First-principles data

Compound; Space group; System; Method; Result
Hf5NbRu6; Immm, #71; -; r2SCAN; density of states N(E) averaged over approximately EF ± 0.4 eV 0.458 states/eV per atom
Mg3Zn5S8; P3m1, #156; As at the S position (As_S) (site 5 of 8), 1 of 24 replaced; HSE06; "calculated largest energy gap near the Fermi level 2.180 eV; calculated energy of the lowest unoccupied state relative to the highest occupied state 0.000 eV; net μ_spin per cell 1 Bohr magnetons; maximum local spin moment 0.343 Bohr magnetons"
ZrAuZn2 (110) surface; Fm-3m, #225; 6.7 Å thick film; PBEsol; density of states N(E) averaged over approximately EF ± 0.2 eV 0.604 states/eV per atom
LaCo2Ga5; Immm; (100) surface, 4.0 Å film; r2SCAN; surface energy 1.3 J/m2